First-principles data

Crystal, Symmetry, System, Theory, Remark, Result
β-Si3N4, P63/m, "vacancy of N next to interstitial H, charge -1, spin 1/2, on the N site with 3 Si at a mean 1.74 Å, about C1 symmetry, nucleus: H with 2 Si at 1.58 to 1.71 Å, part of the defect, 1.58 Å from the atom with the most spin", HSE, this charge is never the stable one, isotropic ¹H hyperfine coupling a 21.4 MHz; axial ¹H hyperfine coupling b (A∥ = a + 2b) -7.05 MHz; net spin on the atom (in its Voronoi cell) 0.085 electrons; net s spin on the atom (in its PAW sphere) 0.006 electrons; net p spin on the atom (in its PAW sphere) 0.004 electrons
gaseous TiCp(NH2)2, -, name: diamido(cyclopentadienyl)titanium, binary-encounter-Bethe (BEB) theory on Hartree-Fock orbitals with an ωB97M-V threshold, not checked against measurements; Hartree-Fock's electronic state may differ from DFT's, "electron-impact ionization rate coefficient (Maxwellian electrons, kT = 2 eV) 2.4e-15 m³/s; electron-impact ionization rate coefficient (Maxwellian electrons, kT = 3 eV) 1.1e-14 m³/s; electron-impact ionization rate coefficient (Maxwellian electrons, kT = 5 eV) 4.5e-14 m³/s; electron-impact ionization rate coefficient (Maxwellian electrons, kT = 10 eV) 1.8e-13 m³/s"
Ta at the Cu(111)/3C-SiC(111) coincidence interface with Si-terminated SiC, -, "solute at the most compressed of the Cu sites, 0.72 nm² of interface per solute, matching 13:9 surface unit cells, rotated 13.9°, SiC at -1.4% and -1.4% strain", r²SCAN, "not checked against measurements; an idealized interface, with no sites tried inside the SiC", segregation energy from a substitutional site in bulk Cu (negative if bound) -0.18 eV
amorphous 1:1:4 indium-gallium-zinc oxide, -, "Ga atom (bonded to 4 O; 3.16 Å from the defect) at an O vacancy holding one H (charge +1; as H on metal; the missing O was bonded to 2 Ga and 1 Zn; nearest metals Zn at 1.9 Å, Ga at 1.9 Å, Ga at 1.9 Å, Ga at 3.2 Å and Ga at 3.4 Å)", LAK on r2SCAN geometries, such values missed their lab check; a learned potential made the glass, quadrupole coupling C_Q of ⁷¹Ga -8.1 MHz
bare TiN(100), -, "reaction [C6H6N]* + MoO2Cl2 → Cl* + [C6H6N]MoO2Cl at a full inhibitor layer of aniline (bound by aniline → C6H6N* + ½ H2; 4.5 per nm²), 1.78 nm² cell", r2SCAN+rVV10, not checked against measurements; in the adsorbed product the ligand only bridges to the surface, reaction energy (from the separated reactants to the adsorbed products) -1.74 eV
Al3Ti, I4/mmm, "interstitial C, D022 structure", PBEsol + defect scattering theory, not checked against measurements, residual resistivity in the dilute limit (averaged over directions) 5.07 μΩ cm per at.%
S on the N site at the 180° domain boundary on the (10-10) plane in wurtzite AlN, -, "IDB* (zigzag) domain wall, total defect charge q = +1, one per 93 Å² of wall area, no bowing or kinks during wall motion", PBEsol on r2SCAN+rVV10 geometries, "not checked against measurements; uncorrected for its images' field, which can attract the wall", barrier for the wall to step through the defect (easier direction) 3.153 eV; barrier for the wall to step through the defect (harder direction) 3.345 eV; highest overall climb for the wall to pass the defect (easier direction) 3.387 eV; highest overall climb for the wall to pass the defect (harder direction) 3.458 eV
the reaction CCN* → CN* + C* on Si-terminated TaSi2(10-12), -, -, harmonic transition-state theory on rev-vdW-DF2, this method missed its lab check on barriers; the surface itself rearranges, "log10 of the forward rate constant in s⁻¹ (200 °C) -0.6; log10 of the forward rate constant in s⁻¹ (300 °C) 1.7; log10 of the forward rate constant in s⁻¹ (400 °C) 3.4; log10 of the backward rate constant in s⁻¹ (300 °C, per site at unit coverages) 7.3"
InGaZnO4 (indium gallium zinc oxide), P2/m, "Zn_Ga–Zn_Ga, Ga and Zn ordered in rows, charge -1, spin 1/2, about Cs symmetry, nucleus: O with 1 Zn at 1.98 Å and 3 In at 2.17 Å, 2.87 Å from the atom with the most spin", r2SCAN on HSE06 geometries, in a test radical the isotropic part was over 25% off the all-electron value, isotropic ¹⁷O hyperfine coupling a -8.58 MHz; axial ¹⁷O hyperfine coupling b (A∥ = a + 2b) -8.44 MHz
"a C dangling bond (backed by three C, a C on a Si site of the top layer) near the interface of SiO2 on the polar faces of 4H-SiC (model 4)", -, "0.9 Å into the 4H-SiC from interface 1, the Si face, (0001), of 4H-SiC against SiO2, total charge 0, reaction: C-H → bare C + H in a nearby bond", HSE06 + transition-state theory with a kT/h prefactor, one path at one site in one model; this method missed its lab check, log10 of the zero-point-corrected forward rate per second (at 125 °C) -44.7; log10 of the zero-point-corrected forward rate per second (at 400 °C) -20.9
"Ru/o-Hf0.5Zr0.5O2/Ru stack in short circuit ((111)-oriented Pca2_1 film, (0001)-oriented metal)", -, "6 cation planes thick, ordered alloy, hcp Ru strained to fit the film, abrupt single-domain model, polarization counted from cubic fluorite, with Si in place of all the outermost cations at its top interface, polarized toward the top interface, at the interface that the polarization points away from", r2SCAN+rVV10, not checked against measurements; the film became distorted at an interface, areal density of contacts from the film's Hf to the electrode's Ru 15.5 per nm²; shortest length of contacts from the film's Hf to the electrode's Ru 3.00 Å; mean length of contacts from the film's Hf to the electrode's Ru 3.43 Å
"Hf(NMe2)4 adsorbed on aminated monoclinic HfO2(001), with 3.8 bridging NH2 and 3.8 bridging OH per nm²", -, "molecular adsorption, coverage 0.95 nm⁻²", RPBE-D3//r2SCAN+rVV10, "not checked against measurements; the surface is metastable, as it has a lower form; at best metastable, as a reacted form is lower in r2SCAN+rVV10", adsorption energy (negative if bound) -1.14 eV
amorphous 2:1:2 indium-gallium-zinc oxide, -, "Ga atom (neighbours O at 1.81, 1.85, 1.90 and 1.93 Å; nearest metal Zn at 3.09 Å; 4.44 Å from the defect) at an O vacancy (charge +1; the missing O was bonded to 2 Ga and 1 Zn; nearest metals Ga at 1.6 Å, Zn at 2.2 Å, Ga at 2.7 Å, Zn at 2.9 Å and Ga at 3.4 Å)", HSE06 on r2SCAN geometries, a learned potential made the glass; this form is never the stable one in HSE06, net s spin on the atom (in its PAW sphere) 0.004 electrons; net p spin on the atom (in its PAW sphere) 0.004 electrons; net d spin on the atom (in its PAW sphere) 0.001 electrons
reaction SiN(CH3)2* → N(CH3)2* + Si* on Si/Ti-terminated C54-TiSi2(131) (axes a < b < c), -, -, r2SCAN+rVV10//rev-vdW-DF2, not checked against measurements, reaction energy (each species adsorbed separately) 0.14 eV
4H-carborundum, -, "F_C, lowest-energy structure taken separately for each charge", r²SCAN, not checked against measurements, transition level above valence band (+1/0) 2.41 eV; pressure coefficient of the transition level's height above the valence band (+1/0) 10 meV/GPa; pressure coefficient of the transition level's depth below the conduction band (+1/0) -8 meV/GPa
single Ru impurity in porous organosilicate glass (SiCOH) with methyl groups numbering two-thirds of the Si atoms, -, average of the lowest-energy sites of the cells, PBEsol on r2SCAN geometries, not checked against measurements; the glass is a bond-switching model, transition level above valence band (0/-1) 4.65 eV
low quartz (silicon dioxide), -, "As_Si, net spin moment: 1 μB for charge 0, 0 μB for charge -1", r²SCAN, "one charge is never the lowest (negative U); such barriers missed their lab check, and real ones can be far lower", classical capture barrier from the configuration-coordinate curves (electron capture at charge 0) 0.29 eV; Marcus capture barrier (electron capture at charge 0) 0.36 eV; classical capture barrier from the configuration-coordinate curves (hole capture at charge -1) 1.07 eV; Marcus capture barrier (hole capture at charge -1) 0.54 eV
reaction Mo(acac)3(g) + 9 HCOOH(g) → Mo(s) + 24 CO(g) + 39/2 H2(g), -, acac: acetylacetonate, ωB97M(2) with measured sublimation enthalpies, the same calculation in ωB97M-V missed its lab check, reaction enthalpy at 298 K 20.66 eV
Rh(111) (clean surface), -, "C atom (bonded to 2 O and C) of intact adsorbed EtCOOH, surface coverage 1.01 nm⁻²", PBEsol ΔSCF on r2SCAN+rVV10 geometries, not checked against measurements, "core-level C 1s binding-energy shift (relative to C bonded to 2 O and C in gaseous EtCOOH, after adding the adsorbate-free surface's work function) -2.10 eV"
coincidence interface of B20 CoSi(001) with Ru(0001), -, "coincidence lattice with 5:15 surface cells, θ = 11.6°, ε(Ru) = 2.5%, -1.4%", r2SCAN+rVV10, the same calculation in r2SCAN missed its lab check; an idealized interface; the interface was relaxed in a higher electronic state; its electronic or magnetic state is unsure, work of adhesion 4.25 J/m²
amorphous 2:1:1 indium-gallium-zinc oxide, -, "In atom (with a share of the trapped electrons; neighbours O at 2.09, 2.13, 2.21 and 2.22 Å; nearest metal In at 2.84 Å; 2.54 Å from the defect) at interstitial H (charge -1; as a hydroxyl; nearest metals Ga at 2.4 Å, In at 2.5 Å, In at 2.6 Å, Zn at 2.7 Å and In at 3.0 Å)", HSE06 ΔSCF on r2SCAN geometries, "not checked against measurements; a learned potential made the glass; it may ionize in a larger cell; metals trap two of the electrons, and in HSE06 such forms are almost never as stable as charge +1; without the cell's charged background, about 0.2 eV higher per unit of positive charge", core-level In 3d binding-energy shift (relative to its element's mean in the defect-free film) -0.18 eV
"Ru(0001)-(2×2)-O (0.25 ML, hcp sites) after adsorption of 15.9 F/nm²", -, "reaction 1/2 F2(g) → F(surface), A = 1.01 nm² per surface cell", rev-vdW-DF2//r2SCAN+rVV10, "r2SCAN+rVV10 missed its lab check; a rebuilt layer, which a real surface needn't reach", mean reaction energy (from zero up to this coverage) -2.36 eV; mean reaction energy (from 11.9 per nm² up to this coverage) -1.70 eV
"Al+Ta co-substituted ZrO2 with the tetragonal P42/nmc structure (cation-site fractions: 6.25% Al, 6.25% Ta)", -, "lattice-matched to the polar phase's (001) plane under +2% biaxial strain, own minimum-energy orientation, cation disorder from a single Zr28Al2Ta2O64 SQS", r²SCAN, "the same calculation in r2SCAN+rVV10 missed its lab check; the tetragonal cell is distorted, and is tetragonal only on average", "mean static permittivity (at fixed strain) 27.5; static permittivity normal to the film (at fixed strain, with its fourfold axis in the film's plane) 31.9; lowest principal static permittivity (at fixed strain) 17.9; middle principal static permittivity (at fixed strain) 29.8; highest principal static permittivity (at fixed strain) 34.9"
"Al(C2H5)3_ad → Al(C2H5)2_ad + C2H5_ad on CuAl2(001) (θ phase, Al-terminated, 1.1 preadsorbed acac/nm²)", -, "1.83 nm² cell, acac: acetylacetonate", rev-vdW-DF2, -, Al-C distance in the transition state (breaking bond) 2.87 Å; magnitude of the transition state's imaginary frequency (rigid slab) 51 cm-1; net Bader charge on the adsorbate in the transition state -0.68 e; zero-point correction to the forward barrier -0.01 eV